Simulation summary

Compound	Space group	System	Functional	Remark	Result
chalcopyrite AgAlS2	-	+2.4% (110) biaxial strain	r2SCAN	-	ΔE vs. the undeformed cell 7.996 meV atom⁻¹; average of the two in-plane principal stresses (tension taken as positive) 2.543 GPa
ordered Ge0.25Si0.75	P2/m, no. 10	-1% (010) biaxial strain	optB88-vdW	-	lowest q = 0 optical phonon frequency ν_opt (minus sign if imaginary) 77.33 cm^-1
tetradymite-type Sb2SeTe2	R-3m, no. 166	shear strain of +4.5% between the [1-100] and [0001] directions	HSE06+D3(BJ)	-	ΔE vs. the undeformed cell 5.557 meV atom⁻¹; σ_shear 1.197 GPa
HfZr4Zn3	P4/mmm, no. 123	-	PET-OMat-S (machine-learned potential)	-	formation energy from the elements -0.21 eV atom⁻¹
LaCoH6	R-3m, no. 166	-	r2SCAN	-	lowest q = 0 optical phonon frequency ν_opt (minus sign if imaginary) 98.06 cm^-1; mean electronic dielectric constant ε_∞ 6.494; orientationally averaged refractive index in the long-wavelength limit 2.548; optical birefringence (extraordinary minus ordinary) 0.053
ordered Si0.5Ge0.1Sn0.4	I-4m2, no. 119	under 8 GPa	GFN1-xTB (tight binding)	without LO-TO splitting	highest-frequency Γ mode without LO–TO splitting 420 cm^-1
HgRhF6	R-3, no. 148	-	HISS	-	magnetic moment per atom 0.12 μ_B/atom
SiC	P42/mnm	-	non-SCC DFTB (tight binding)	-	total energy with respect to the P63mc structure 162.8 meV atom⁻¹